DFT results

Ir(hfac)(CO)2(ads) → Ir(CF3C(O)CC(CF3)O)(CO)2(ads) + H(ads) on Ir(211) bearing 5.5 CH3 per square nanometre (1.82 nm² cell, hfac: hexafluoroacetylacetonate) was studied in rev-vdW-DF2 (remark: this method missed its lab check on clean surfaces' barriers), where its intrinsic activation energy of the surface step, from the adsorbed reactant equals 0.77 eV, its TS energy vs. gas-phase reactant equals -1.88 eV and its change in apparent activation energy relative to the clean surface, both measured from the gas phase equals 0.75 eV.
Within optB88-vdW//rev-vdW-DF2, I loss from SiH2I2* to give SiH2I* and I* on the Si-terminated (110) facet of Mo3Si already carrying 8.9 Si adatoms per nm² (slab cell with a surface area of 1.35 nm²) (remark: the same calculation in rev-vdW-DF2 missed its lab check on clean surfaces' barriers; DFT didn't follow the whole path) is found to have an intrinsic activation energy of the surface step, from the adsorbed reactant of 0.35 eV, an Ea,rev (from separately adsorbed products) of 1.29 eV and a TS energy vs. gas-phase reactant of -0.41 eV.